{"formula": "surface step Al(Me-amd)(C2H5)2* → Al(C2H5)2* + Me-amd* on the Al/Sc-terminated Al3Sc(111) surface", "case": "Me-amd: N,N'-dimethylacetamidinate", "xc": "rev-vdW-DF2", "breaking Al-N bond distance at the TS [Å]": 2.91, "transition-state imaginary-mode wavenumber with immobile slab atoms, sign dropped [cm-1]": 78, "net Bader charge of the adsorbate at the transition state [e]": -0.90, "ΔZPE‡ (forward) [eV]": -0.05}
{"formula": "gas-phase dissociative electron attachment e⁻ + ZrMeF → ZrMe⁻ + F", "xc": "r²SCAN-D4//ωB97X-D3(BJ)", "remark": "not checked against measurements; a ground state's spin is unsure", "minimum energy thermochemically required for the reaction at 0 K [eV]": 6.12}
{"formula": "solid C5H10Si (SMILES C#C[Si](C)(C)C)", "case": "molecular crystal, space group P21, 6 formula units per primitive cell", "xc": "rev-vdW-DF2", "average length of the Si–C bonds [Å]": 1.870, "shortest non-bonded C...H distance between molecules [Å]": 2.67, "min. intermol. H-H dist. [Å]": 2.27, "min. intermol. C-C dist. [Å]": 3.60}
{"formula": "bare Rh(111) surface", "case": "intact adsorbed CoCp(CO)2, coverage 1.01 per nm²", "xc": "r²SCAN on r²SCAN+rVV10 geometries", "remark": "at best metastable, as a reacted form is lower", "work function (WF) of the surface with the adsorbed species [eV]": 4.52}
{"formula": "Ir", "sg": "Fm-3m, no. 225", "case": "freestanding (110) thin film (t = 0.68 nm), 5 atomic layers, with 9.5 H atoms/nm² adsorbed in an ordered layer on the top face, 300 K, current along [001]", "xc": "RPBE on rescaled r²SCAN geometries", "remark": "not checked against measurements; functionals differ widely on its moments", "G_ball/W [G₀/nm]": 9.04, "ballistic conductance per unit cross-sectional area [×10¹⁵ S/m²]": 1.02, "ballistic conductance per unit area relative to bulk": 0.507, "conductivity relative to bulk at the same constant relaxation time": 0.189, "fraction of the adsorbate-free film's ballistic conductance along the same lattice direction": 0.721}
{"formula": "cubic Y2O3", "case": "N at the O position (N(O)), with the pure elements as reservoirs", "xc": "rev-vdW-DF2 with HSE06 band edges", "remark": "not checked against measurements", "defect formation energy at mid-gap [eV]": 5.13, "most stable charge state with the Fermi level at midgap [e]": -1}
{"formula": "an As dangling bond (backed by one As, one Ga and one In) near the interface of Al2O3 on As-terminated In0.5Ga0.5As(001)", "case": "1.3 Å into the In0.5Ga0.5As from interface 2, the lower As-terminated (001) face of In0.5Ga0.5As against Al2O3", "xc": "DFT-HSE06", "remark": "one site in one model; one charge is only metastable; this method failed its lab check on Si and SiC", "trap energy ET − EV for the 0/-1 transition, with respect to the In0.5Ga0.5As valence band [eV]": -0.17}
{"formula": "zincblende InP", "sg": "F-43m, no. 216", "case": "vacant P site (Va(P)), net spin 0 μB at charge +1 and 1 μB at charge 0", "xc": "HISS", "remark": "one charge is never the lowest (negative U); this method missed its lab check", "(0/+) CTL above the VBM [eV]": 1.47, "(0/+) CTL below the CBM [eV]": 0.26}
{"formula": "Mn-substituted polar orthorhombic HfO2 with Mn on 3.12% of cation sites and 1.56% of the O sites vacant to compensate it", "case": "stress-free, one quasi-random Hf31MnO63 cell, uniform polarization reversal with the polar and spacer layers swapping roles", "xc": "DFT-PBEsol", "remark": "the same calculation in r2SCAN+rVV10 missed its lab check; another path to the same state is lower; real films switch at far lower fields", "forward-switching intrinsic Ec, from the steepest gradient of the energy–polarization path [MV/cm]": 17.3, "ideal coercive field from the steepest point of the switching energy profile, backward [MV/cm]": 15.4}
{"formula": "wurtzite CdS", "sg": "P63mc", "case": "Ru on Cd's site", "xc": "r²SCAN+rVV10 with HSE06 band edges", "remark": "a charge may not be stable", "lowest thermodynamically stable charge state [e]": -1}
{"formula": "low-quartz SiO2 (0001) surface covered with geminal silanols at 9.7 OH groups per nm²", "case": "etch step (*O)2SiF2 + HCl(g) + H2O(g) → (*O)SiClF2 + *OH + H2O(g) (HCl breaking the Si-O back bond, with H2O as the proton's relay), 1.44 nm² cell", "xc": "HSE06-D3(BJ)//r²SCAN+rVV10", "computed thin-slab energy gap before the reaction step, taking surface states into account [eV]": 7.41, "HOMO level of the slab before the etch step (E_vac = 0) [eV]": -9.10, "energy of the lowest unoccupied state of the initial slab, referenced to vacuum [eV]": -1.69, "computed thin-slab E_gap incl. surface states after reaction and desorption of any volatile product [eV]": 7.43, "slab HOMO energy vs. vacuum after reaction, with any gas-phase product removed [eV]": -9.09, "lowest unoccupied energy level of the slab relative to vacuum after the reaction step and removal of any gaseous product [eV]": -1.65}
{"formula": "diamond (C)", "case": "Co interstitial defect (Co(i)), charge -1, no free-carrier scattering, 1e20 defects/cm³, 300 K, relaxation-time approximation", "xc": "PBEsol (partly with r²SCAN force constants) + T-matrix and Boltzmann transport", "remark": "the same calculation in r2SCAN missed its lab check on dopants that give free carriers; from a small supercell, whose images affect the defect strongly", "50% accumulation frequency of the lattice thermal conductivity [THz]": 6.5, "MFP at the 50% point of the phonon thermal conductivity accumulation function [nm]": 210}
{"formula": "gas-phase reaction PdCl2 → PdCl + Cl", "xc": "a collision-limit estimate on ωB97M(2)//PBE0-D3(BJ)", "remark": "not checked against measurements; spin-orbit coupling is treated only roughly", "upper bound on log10(k∞/s⁻¹) at 200 °C": -6.4, "upper bound on log10(k∞/s⁻¹) at 300 °C": -2.4, "upper bound on log10(k∞/s⁻¹) at 400 °C": 0.4}
{"formula": "bare Cu(111)", "case": "surface Cu atom (bonded to H and 9 Cu, and to Ge of the adsorbate; 0.1 Å above the adsorbate-free surface's top heavy atom) beside reacted GeH4 (split into GeH3 (on Cu) and H (on Cu)), coverage 1.14 per nm²", "xc": "PBEsol ΔSCF on r²SCAN+rVV10 geometries", "remark": "its lab check passed, but had no case like this; other products may be lower", "Cu 2p3/2 core-level binding energy (CLBE, Fermi-level reference, aligned to one measured peak) [eV]": 932.91, "ΔEB(Cu 2p3/2) relative to the substrate line [eV]": 0.09}
{"formula": "a-HfO2 with a surface OH coverage of 6.7 per nm²", "case": "full inhibitor layer of hexamethyldisilazane (bound by SiMe3(NHSiMe3) + H* → SiC3H9* + SiC3H11N), 1.19 nm² cell, 2.5 molecules per nm²", "xc": "r²SCAN+rVV10", "remark": "one patch of a glass that a learned potential made; this layer may not form", "mean d_Si-O at the adsorbate-surface interface [Å]": 1.66, "mean Q_Bader of a molecule's largest adsorbed fragment [e]": 0.84, "supercell dipole moment change from the uninhibited surface, positive when the positive end points to the vacuum [e Å]": 0.16}
{"formula": "PF3 on Ni-terminated δ-Ni2Si(100), indexed with b < a < c", "xc": "detailed balance with unit sticking on optB88-vdW//rev-vdW-DF2", "remark": "the same calculation in rev-vdW-DF2 missed its lab check on binding energies", "desorption rate constant at 200 °C, log10(k/s⁻¹)": 0.1, "desorption rate constant at 300 °C, log10(k/s⁻¹)": 2.9, "desorption rate constant at 400 °C, log10(k/s⁻¹)": 4.8}
{"formula": "the reaction Ta((CH3)3CN)(N(CH3)2)(NH2)* → Ta((CH3)3CN)(N(CH3)2)* + NH2* on N-terminated ε-TaN(10-11)", "xc": "harmonic transition-state theory on optB88-vdW//rev-vdW-DF2", "remark": "the same calculation in rev-vdW-DF2 missed its lab check on barriers", "log10 of the rate constant of the forward reaction in s⁻¹ at 200 °C": 2.8, "log10 of the rate constant of the forward reaction in s⁻¹ at 300 °C": 4.7, "log10 of the rate constant of the forward reaction in s⁻¹ at 400 °C": 5.9, "log10 kb (s⁻¹ per site, unit coverages) at 300 °C": 2.6}
{"formula": "reaction Ru(Me-amd)2(CO)2(g) + 2 [Al(CH3)2Cl]2(g) → RuAl2(s) + 2 Al(CH3)Cl2(g) + 2 CH3CHNCH3(g) + CH2NH(g) + HCN(g) + 2 CO(g) + 6 CH3(g)", "case": "Me-amd: N,N'-dimethylacetamidinate", "xc": "CCSD(T) with measured sublimation enthalpies and rev-vdW-DF2's formation energy of the solid", "ΔH(298 K) of reaction [eV]": 14.47}
{"formula": "NH3-mediated hydrolytic Ge–Ge scission of Ge(GeH3)(OH)2-GeH3, a cluster model for germanium, in water", "case": "3 further explicit waters, etchant at 1 mol/L, associative path", "xc": "ωB97M-V/SMD//B3LYP-D4", "remark": "this method missed its lab check; in ωB97M-V/SMD it lies below a neighboring minimum, so is no barrier from that side", "Gibbs free energy of the first transition state (Ge-O bond formation and H transfer) relative to the separated reactants at 25 °C [kJ/mol]": 54.9}
{"formula": "4H-SiC", "sg": "P63mc, no. 186", "case": "diffusion of interstitial Co, path: the lowest for long-range travel within one plane, charge 0", "xc": "DFT-PBEsol", "remark": "not checked against measurements", "E_mig [eV]": 1.98, "activation volume for migration (positive when the barrier increases with pressure) [Å³]": 5.5}
{"formula": "zincblende Ge0.5Si0.5", "case": "Ni at the Ge position (Ni(Ge))", "xc": "DFT-HSE06", "remark": "this method missed its lab check on levels", "zero-phonon transition energy for electron capture by the q = 0 defect [eV]": 0.69}
{"formula": "gas-phase reaction BBr3(NHMe2) → BBr3 + HNMe2", "xc": "PBE0-D3(BJ)", "remark": "this method missed its lab check", "BDE_298 [kJ/mol]": 144.1, "ΔS of reaction at T = 298 K and p = 1 bar [J/(mol K)]": 176}
{"formula": "reaction MoHCp(CO)3* + O* → MoH(cyclo[CCHCHCHCH])(CO)3* + OH* on Mo(110)", "xc": "harmonic transition-state theory on rev-vdW-DF2", "remark": "this method missed its lab check on barriers; a much lower path may exist", "log10 of the forward rate constant in site⁻¹ s⁻¹ at 200 °C and unit coverages": -16.6, "log10 of the forward rate constant in site⁻¹ s⁻¹ at 300 °C and unit coverages": -11.2, "log10 of the forward rate constant in site⁻¹ s⁻¹ at 400 °C and unit coverages": -7.5, "log10 kb (s⁻¹ per site, unit coverages) at 300 °C": -3.9}
{"formula": "InGaZnO4", "sg": "P2/m, no. 10", "case": "Al-Al pair (Al(Ga)–Al(Zn)), Ga and Zn ordered in rows, charge +1", "xc": "DFT-r2SCAN", "net atomic charge from Bader analysis for one O atom 0.8 Å from the center of the defect [e]": -1.57, "⟨q_Bader⟩ over 2 O atoms at 2.4 Å from the defect centre [e]": -1.44, "⟨q_Bader⟩ over 2 O atoms at 2.5 Å from the defect centre [e]": -1.42, "net atomic charge from Bader analysis for one O atom 2.6 Å from the center of the defect [e]": -1.36, "net atomic charge from Bader analysis for one O atom 2.7 Å from the center of the defect [e]": -1.34, "⟨q_Bader⟩ over 2 Ga atoms at 2.8 Å from the defect centre [e]": 1.92}
{"formula": "TiN", "sg": "Fm-3m, no. 225", "case": "C substituting for N at the cation-centred (111) coherent twin boundary", "xc": "DFT-r2SCAN", "remark": "not checked against measurements; the reference site may not be converged", "ΔE_seg (site adjacent to the fault plane, nearest position, negative = segregation favored) [eV]": 0.082, "segregation energy at the lowest-energy site near the fault (negative = bound) [eV]": -0.021, "Δγ per 1% of sites (dilute random solution estimate) [mJ/m²]": 3.9}
{"formula": "a-InGaZnO (In:Ga:Zn = 1:3:6)", "case": "Zn atom (bonded to 4 O; 2.79 Å from the defect) at interstitial H (charge -1; as a hydroxyl; nearest metals Zn at 2.5 Å, Zn at 2.5 Å, Zn at 2.6 Å, Zn at 2.8 Å and Zn at 3.0 Å)", "xc": "DFT-r2SCAN", "remark": "such values missed their lab check; a learned potential made the glass; it may ionize in a larger cell; metals trap two of the electrons, and in HSE06 such forms are almost never as stable as charge +1", "QCC C_Q for Zn-67 [MHz]": 33.7, "asymmetry ηQ of the quadrupole coupling tensor": 0.26}
{"formula": "polar o-HfO2 co-doped on the cation sublattice with La (12.5%) and Ta (12.5%)", "case": "stress-free, one quasi-random Hf24La4Ta4O64 cell, uniform polarization reversal through the tetragonal structure", "xc": "r²SCAN+rVV10", "remark": "this method missed its lab check; the polar phase is strongly distorted; the tetragonal structure is no minimum here, so the path may pass by others; real films switch at far lower fields", "forward-switching intrinsic Ec, from the steepest gradient of the energy–polarization path [MV/cm]": 16.0, "ideal coercive field from the steepest point of the switching energy profile, backward [MV/cm]": 11.5}
{"formula": "adsorbate-free hexagonal La2O3(0001) surface", "case": "reaction La* + 3 Hacac(g) → La vacancy holding 3 H + La(acac)3(g) at a top La atom (originally bonded to 6 O), 1.20 nm² cell", "xc": "RPBE//r²SCAN+rVV10", "remark": "r2SCAN+rVV10 missed its lab check on which materials etch", "overall reaction energy, normalized per atom removed [eV]": -2.04}
{"formula": "cubic BAs", "case": "O at the As position (O(As)), charge +1, O relaxed off the site, no free-carrier scattering", "xc": "r²SCAN + T-matrix and Boltzmann transport", "remark": "this method missed its lab check on dopants that give free carriers", "defect concentration for a 10% reduction in lattice thermal conductivity at 300 K [cm⁻³]": 3e+17, "defect concentration for a 50% reduction in lattice thermal conductivity at 300 K [cm⁻³]": 3e+18}
{"formula": "2H-AlN", "case": "N interstitial (N(i)), charge 0, spin 1/2, about Cs symmetry, nucleus: N with 1 N at 1.36 Å and 3 Al at 1.84 to 2.23 Å, part of the defect, 1.36 Å from the atom with the most spin", "xc": "DFT-HSE06", "isotropic part of the nitrogen-14 hyperfine tensor [MHz]": 4.45, "¹⁴N anisotropic hyperfine constant b (A∥ = a + 2b) [MHz]": 13.5, "e²Qq/h (¹⁴N) [MHz]": -4.22, "asymmetry of the EFG tensor": 0.85, "site spin magnetisation (Voronoi-cell integration) [electrons]": 0.216, "net s-electron spin within the atom's projector augmented-wave sphere [electrons]": 0.004}
{"formula": "additional cobalt atom in the amorphous HfSiO4 matrix", "case": "charge +1, mean over cells' lowest sites", "xc": "DFT-r2SCAN", "remark": "a learned potential made the glass", "QTAIM charge of Co [e]": 0.83, "total magnetic moment [μ_B]": 2}
{"formula": "VSi2", "sg": "P6222", "case": "randomly placed Si vacancies, 12.2 per 100 lattice sites, or 18% of the Si sites", "xc": "DFT-PBEsol", "remark": "the lattice partly rebuilt itself on relaxing; a cell changed shape, which a film might not allow", "density [g/cm³]": 4.52, "relative volume difference from the pristine crystal with the same number of sites (uncertain by 0.5 percentage points or more) [%]": -4.8}